Crystal, Space group, System, Functional, Remark, Surface energy [J/m²]
scheelite-type LiBiF4, -, "(101) face, t_film = 9.6 Å", SevenNet-0 (machine-learned potential), -, 0.6
TiPdNiAl, F-43m, "(110) face, t_film = 6.4 Å", PBEsol, -, 1.8
Cd3HgSe4, Pmn2_1, "(010) face, t_film = 14.9 Å", vdW-DF2, doubtful: it includes the strain energy of another functional's geometry, 0.3
Sr2Pd2Ga, C2/c, "(010) face, t_film = 11.9 Å", WC, doubtful: it includes the strain energy of another functional's geometry, 1.1
Au6Zn8Ga, R-3, "(0001) face, t_film = 10.7 Å", PBEsol, -, 1.1
marcasite-type platinum dibismuthide, -, "(110) face, t_film = 8.6 Å", LDA, doubtful: it includes the strain energy of another functional's geometry, 0.9
Co2Pd3Ni, P3m1, "(11-20) surface, 3.9 Å film", HSE06, doubtful: it includes the strain energy of another functional's geometry, 1.6
Sc3Rh, Pnma, "(110) face, t_film = 7.8 Å", HSE06, doubtful: it includes the strain energy of another functional's geometry, 1.4
V2Rh3, Immm, "(001) face, t_film = 6.9 Å", r²SCAN, -, 2.3
Ga2Al2AsSb3, Cm, "(010) face, t_film = 10.7 Å", PBEsol, -, 0.6
MgAu2AgAl2, P-3m1, "(11-20) face, t_film = 9.0 Å", LDA, doubtful: it includes the strain energy of another functional's geometry, 1.2
Ti3MoC3, Cmcm, "(001) face, t_film = 8.6 Å", r²SCAN+SOC, doubtful: it includes the strain energy of another functional's geometry, 1.8
ZrCo4Ge6, I-42m, "(001) surface, 4.3 Å film", r²SCAN+rVV10, -, 1.8
ScPdGa, Pnma, "(001) face, t_film = 15.0 Å", PBEsol, -, 2.0
Hf2PdGe2, P4/mbm, "(100) face, t_film = 9.8 Å", PET-MAD-S 1.6 (machine-learned potential), -, 1.9
Cs2NaVO4, P2_1/m, "(010) face, t_film = 15.3 Å", HSE06, -, 0.3